Simulation summary

According to PBEsol (partly with r2SCAN force constants) + T-matrix and Boltzmann transport, Pt on Si's site in diamond cubic Si (space group Fd-3m) (charge +1, 1 unpaired electron, no free-carrier scattering, 1e20 defects/cm³) (remark: the same calculation in r2SCAN missed its lab check on dopants that give free carriers; leaves out scattering by the defect's spin or reorientation; rough, as its electronic state depends on the k-points) has a mean phonon-defect scattering rate from the force-constant change alone (1 THz) of 2.8 ns⁻¹, a mean phonon-defect scattering rate from the force-constant change alone (1.5 THz) of 28 ns⁻¹, a mean phonon-defect scattering rate from the force-constant change alone (2 THz) of 320 ns⁻¹, a mean phonon-defect scattering rate from the force-constant change alone (3 THz) of 97 ns⁻¹, a mean phonon-defect scattering rate from the force-constant change alone (4 THz) of 120 ns⁻¹ and a mean phonon-defect scattering rate from the force-constant change alone (6 THz) of 100 ns⁻¹.

According to rev-vdW-DF2//r2SCAN+rVV10, Mo(CO)6 adsorbed on a full inhibitor layer of hexanethiol (bound by HexSH → C6H13* + S* + ½ H2; 2.6 per nm²), less one molecule per cell, on bare Mo(110) (1.54 nm² cell) (remark: not checked against measurements; the adsorbed molecule has taken so much charge that it has all but reacted) has a molecular adsorption energy (negative if bound) of -4.43 eV.

At the r2SCAN+rVV10 level, the etch step *IrF3 + *F → IrF4(g) (the Ir is an adatom, and takes F from the terrace) on Ir(111) + 3.9 F nm⁻² (terrace) (1.02 nm² slab cell) (remark: the open-shell product is less sure) shows a zero-point correction to the reaction energy (to the separated products) of -0.01 eV.

According to RPBE, Al_Ru-V_Ru pair in Al<sub>3</sub>Ru<sub>2</sub> (space group I4/mmm) (remark: not checked against measurements; uses lower magnetic states in which it wasn't relaxed) has a binding energy (positive if they attract) (Ru vacancy and Al on Ru's site) of 0.30 eV.

According to rev-vdW-DF2//r2SCAN+rVV10, the reaction O-H* + O-Ti(NMe2)3* → (O)2Ti(NMe2)2* + HNMe2 (later ligand exchange; following O-H* + Ti(NMe2)4 → O-Ti(NMe2)3* + HNMe2; the grafted Ti is bonded to one O of the surface) on hydroxylated (001) surface of anatase TiO<sub>2</sub>, bearing 4.7 terminal OH groups per square nanometre (in-plane supercell area 1.28 nm²) (remark: not checked against measurements) has a reaction energy (to the separated products, at the best site found) of 0.04 eV.

At the rev-vdW-DF2 level, the surface reaction CHNH<sub>2</sub>(a) → NH<sub>2</sub>(a) + CH(a) over Si-terminated IrSi(011) (axes b < a < c) (remark: not checked against measurements) shows a reaction energy (each species adsorbed separately) of 0.06 eV.

At the optB88-vdW//r2SCAN+rVV10 level, the reaction [C5H4N]* + Ru(EtCp)(dmpd) → dmpd* + [C5H4N]Ru(EtCp)* (Ru(EtCp)(dmpd) = (2,4-dimethylpentadienyl)(ethylcyclopentadienyl)ruthenium) at a full inhibitor layer of pyridine (bound by pyridine → C5H4N* + ½ H2; 4.5 per nm²), less one molecule per cell, on bare TiN(100) slab (in-plane cell area 1.78 nm²) (remark: not checked against measurements; a structure isn't fully relaxed; from a constrained structure, not a true saddle; its electronic state is in doubt) shows an activation barrier (from the adsorbed state) of 6.78 eV.

At the ωB97M-V//ωB97X-D3(BJ) level, gaseous FeCp(CO)2⁺ (triplet, cation of: dicarbonyl(cyclopentadienyl)iron) (remark: the singlet is spin-contaminated, so the true gap may differ much) shows an electronic energy of the singlet relative to the triplet of 0.29 eV.

According to r2SCAN-D4//ωB97X-D3(BJ), the gas-phase dissociative electron attachment e⁻ + SiHEt2 → SiHEt + C2H5⁻ (remark: not checked against measurements) has a thermochemical threshold energy at 0 K of 3.05 eV.

According to r2SCAN meta-GGA, wurtzite GaN with Be on 12.5% of the cation sites and compensating vacancies on 4.17% of the N sites (stress-free, one quasi-random Ga42Be6N46 cell, single domain) (remark: the same calculation in r2SCAN+rVV10 missed its lab check) has a piezoelectric constant d33 of 2.5 pm/V, a piezoelectric constant d31 of -1.4 pm/V, a piezoelectric constant d15 of -2.9 pm/V and a piezoelectric constant d33,f of a clamped film (along c) of 1.86 pm/V.

At the HISS level, the C<sub>i</sub> defect in β-trisilicon tetranitride (spin state with total moment 1 μB for defect charge -1 and 0 μB for defect charge -2, metastable form of the defect at charge -2) (remark: one vibration describes it poorly; such barriers missed their lab check, and real ones can be far lower) shows a classical capture barrier from the configuration-coordinate curves (electron capture at charge -1) of 1.01 eV, a Marcus capture barrier (electron capture at charge -1) of 0.12 eV and a Marcus capture barrier (hole capture at charge -2) of 1.43 eV.

At the GGA-PBEsol level, randomly placed Mo vacancies in Mo3Si (space group Pm-3n) (12.0 per 100 lattice sites, or 16% of the Mo sites) shows a density of 8.28 g/cm³ and a volume change from the perfect crystal with as many sites (uncertain by 0.5 points or more) of -5.1 %.

At the r2SCAN+rVV10 level, rutile TiO2 with 2 Al for Ti and 1 O vacancy in 8 formula units (lowest arrangement found, (101) film clamped to the lattice of RuO2, space group P1) (remark: not checked against measurements) shows an effective coordination number of Ti of 5.4, a largest displacement of Ti from its ideal site of 0.43 Å and a largest displacement of O from its ideal site of 0.28 Å.

According to r2SCAN+rVV10//rev-vdW-DF2, the reaction BH2* → BH* + H* on Ru(10-15) (remark: not checked against measurements) has a reaction energy (each species adsorbed separately) of -0.29 eV.

According to r2SCAN + T-matrix and Boltzmann transport, O on C's site in 3C-SiC (space group F-43m) (charge +2, no free-carrier scattering, 1e20 defects/cm³) (remark: this method missed its lab check on dopants that give free carriers; the defect's scattering is probably a little low) has a mean phonon-defect scattering rate from the force-constant change alone (2 THz) of 0.17 ns⁻¹, a mean phonon-defect scattering rate from the force-constant change alone (3 THz) of 1.1 ns⁻¹, a mean phonon-defect scattering rate from the force-constant change alone (4 THz) of 5.9 ns⁻¹, a mean phonon-defect scattering rate from the force-constant change alone (6 THz) of 250 ns⁻¹, a mean phonon-defect scattering rate from the force-constant change alone (8 THz) of 64 ns⁻¹ and a mean phonon-defect scattering rate from the force-constant change alone (12 THz) of 93 ns⁻¹.

According to TASK on r2SCAN geometries, antimony-doped P6₃mc ZnO with 1.39% substitution on the zinc sublattice (5.9×10²⁰ dopant atoms/cm³) (neutral dopant in a 3m configuration, repeated periodically, cell clamped at the dopant-free r2SCAN lattice, SO coupling ignored) (remark: not checked against measurements; another form is close in energy, and other methods may prefer it) has a shift on doping of the lowest level into which the valence band edge splits of -0.280 eV, a spectral weight of the lowest level into which the valence band edge splits of 13 %, a shift on doping of the second-lowest level into which the valence band edge splits of 0.037 eV and a spectral weight of the second-lowest level into which the valence band edge splits of 82 %.